DFT results

| crystal | symmetry | theory | heat of formation [eV per atom] |
|---|---|---|---|
| Sc3AgAl2 | P4/mmm | r2SCAN meta-GGA | -0.4 |
| Ba2PdCl6 | P2_1/c | r2SCAN+rVV10 | -2.2 |
| C26H30N8O6S2 | P-1 | r2SCAN+rVV10 | -0.2 |
| Sr5PbTe6 | C2/m | r2SCAN+rVV10 | -1.8 |